compound, space group, case, method, remark, formation energy [eV]
ordered W0.25Mo0.75Se1.5Te0.5, "Imm2, #44", "neutral tungsten antisite on the selenium site (site 1 of 3), relative to the pure elements, supercell of 24 atoms", rVV10, doubtful: it relaxed to a cell whose proportions differ from the given one's by over 8%, 5.48
Au1 Cu14 Zn1, "Amm2, #38", "neutral nitrogen at an interstitial site, relative to the pure elements, supercell of 48 atoms", PBEsol, -, 1.52